r2SCAN gives KCu₂VS₄ [Ama2, #40] a crystal density of 3.24 g/cm³, a formation energy ΔEcp relative to the most competing phases of -4 meV atom⁻¹ and an atomization energy per atom of 4.11 eV atom⁻¹.
r²SCAN+rVV10 predicts that NaHfReH6 [F-43m] has a heat of formation of -0.35 eV atom⁻¹.
r²SCAN+rVV10 gives Cs₃BeIBr₄ [I4/mcm, #140] a mean atomic volume of 38.5 Å³/atom.
PBEsol, for the best-conducting or the mean polarisation gives BaPd₂Pb₂ [P4/nmm, #129] (wavelength: 532, thickness: 10) a lowest plasmon energy for the most conductive or the average polarisation of 10.52 eV.
isotropic Eliashberg theory in PBEsol predicts that LuZrPd₂ [Fm3̄m, #225] has an isotropic Migdal–Eliashberg critical temperature of 3.3 K.
r2SCAN gives Na₂ZnCl₄ [I4̄2m, #121] a heat of formation of -1.75 eV atom⁻¹.
HSE06 predicts that NaHoTi₂O₆ [Pm, #6] (remark: 4f levels left out) has a calculated E_gap of 4.06 eV.
PBEsol gives LaIrS₆ [R3̄, #148] a heat of formation of -0.83 eV atom⁻¹.
r²SCAN+rVV10 gives ordered Mg₀.₅Zn₀.₅GeAs₂ [I4̄, #82] an average effective mass of the heavier carrier of 0.35 m0.
vdW-DF-cx predicts that YCl₃ [P6₃/mcm, #193] has a magnetic moment of 0.00 μB per atom.
r²SCAN's bands with HSE06's correction to the gap (with spin-orbit coupling) gives HgBeGeSe₄ [I4̄, #82] a calculated electronic band gap Eg with SOC included of 1.63 eV.
Experimentally, FeCo (phase not stated) has a resistivity of 7 μΩ cm (298 K, V-free equiatomic alloy). phonons alone in PBEsol, with the spins held in order, at 300 K gives B2 FeCo [Pm3̄m, #221] a resistivity due to electron-phonon scattering at 300 K of 2.44 micro-ohm cm and a phonon-limited electron mean free path at 300 K of 59.9 nm.